{"compound": "AlMeCl2 adsorbed on amorphous SiO2 with 4.1 OH per nm²", "system": "coverage 0.69 per nm², intact", "method": "HSE06-D3//r2SCAN+rVV10", "remark": "the same calculation in r2SCAN+rVV10 missed its lab check; one small patch, and a learned potential made the glass; counts from the monomer, though the vapour can be largely dimers; the surface is metastable, as it has a lower form", "E_slab+ads − E_slab − E_ads,free [eV]": -1.75}